Calculated properties

| Formula | Space group | Method | Formation energy per atom [eV atom⁻¹] |
|---|---|---|---|
| Ca3Au4In | R-3m | r2SCAN | -0.74 |
| TiCrGe | Pnma | r2SCAN | -0.44 |
| Ti3VGa2C2 | P3m1 | r2SCAN | -0.78 |
| CsNaBa2I6 | R3 | r²SCAN+rVV10 | -1.82 |
| Nb12IrAl3 | Pmmm | r2SCAN | -0.31 |
| Pd9SnSb2 | P4/mmm | r2SCAN | -0.40 |
| C10H10Cl5FeN2 | Ama2 | r²SCAN+rVV10 | -0.33 |
| Mo3Mn8Ir | P3m1 | r2SCAN | 0.04 |
| YNi4Au | F-43m | r2SCAN | -0.34 |
| Sc3Mg2Ag | P4/mmm | r2SCAN | -0.11 |
| Pb7TeBr12 | R-3 | r²SCAN+rVV10 | -0.94 |
| KAlSe2 | C2/c | r²SCAN+rVV10 | -1.31 |
| RbInIBr | P4/mmm | r²SCAN+rVV10 | -1.17 |
| Mn3Bi2Se2 | C2/m | r2SCAN | -0.37 |
| SiH2ClF | Cmc21 | r²SCAN+rVV10 | -1.22 |
| RbK2PaS4 | P2/m | r²SCAN+rVV10 | -1.69 |